PtCo2 (P-3m1) by PET-OMat-S (machine-learned potential) => maximum phonon frequency at Γ (simulation cell) 285.7 cm⁻¹
Al3GaP3As (Pm) by DFT (r2SCAN) => maximum phonon frequency at Γ (simulation cell) 434.3 cm⁻¹
AlRuCl6 (R-3m), uniaxially strained by +1% along [0001] by r2SCAN+rVV10 (remark: not the ground state; doubtful: the run may have ended in a false, metastable or unconverged electronic or spin state) => maximum phonon frequency at Γ (simulation cell) 477.1 cm⁻¹
Al7InN5As3 (Pm) by DFT (r2SCAN) => maximum phonon frequency at Γ (simulation cell) 722.1 cm⁻¹
Al3InN4 (P-43m) by r2SCAN+D4 => maximum phonon frequency at Γ (simulation cell) 708.2 cm⁻¹, mixing enthalpy with respect to F-43m AlN and F-43m InN 59.06 meV/atom
Ba2P (I4/mmm) by DFT-PBEsol => maximum phonon frequency at Γ (simulation cell) 221.1 cm⁻¹
Cs2NiF5 (P4/mmm), -3.6% uniaxial strain along [001] by PET-OMat-S (machine-learned potential) => maximum phonon frequency at Γ (simulation cell) 537.7 cm⁻¹
SnGa2S (I-42d) by hybrid DFT (HSE06) => maximum phonon frequency at Γ (simulation cell) 258.7 cm⁻¹
B3 magnesium telluride by DFT (r2SCAN) => maximum phonon frequency at Γ (simulation cell) 284.6 cm⁻¹
Au4SrBaO4 (I-4m2) by MACE-MPA-0 (machine-learned potential) => maximum phonon frequency at Γ (simulation cell) 505.6 cm⁻¹
chalcopyrite CuGaTe2 (I-42d) by hybrid DFT (HSE06) => maximum phonon frequency at Γ (simulation cell) 208.5 cm⁻¹
W2SrBaO8 (I-4) by hybrid DFT (HSE06) => maximum phonon frequency at Γ (simulation cell) 960.6 cm⁻¹, mixing enthalpy with respect to I41/a BaWO4 and I41/a SrWO4 9.327 meV/atom
GaInB2Sb4 (Amm2) by DFT (r2SCAN) => maximum phonon frequency at Γ (simulation cell) 512.9 cm⁻¹
InAgTeSe (I212121) by SevenNet-0 (machine-learned potential) => maximum phonon frequency at Γ (simulation cell) 173.3 cm⁻¹, mixing enthalpy with respect to I-42d AgInTe2 and I-42d AgInSe2 6.267 meV/atom
LaBa5 (P4/mmm) by PET-MAD-S 1.6 (machine-learned potential) => maximum phonon frequency at Γ (simulation cell) 79.62 cm⁻¹
Hg4Se3S (Amm2) by Stillinger-Weber (force field) => maximum phonon frequency at Γ (simulation cell) 343.3 cm⁻¹, mixing enthalpy with respect to P42/mnm HgS and P42/mnm HgSe 5.609 meV/atom